Calculated properties

gas-phase reaction Zr(MeCp)(OMe)3 → Zr(MeCp)(OMe)2 + OMe by a collision-limit estimate on r²SCAN-D4//PBE0-D3(BJ) (remark: not checked against measurements) -> log10 of an upper bound on the high-pressure rate constant in s⁻¹ at 200 °C -27.1, log10 of an upper bound on the high-pressure rate constant in s⁻¹ at 300 °C -18.9, log10 of an upper bound on the high-pressure rate constant in s⁻¹ at 400 °C -13.2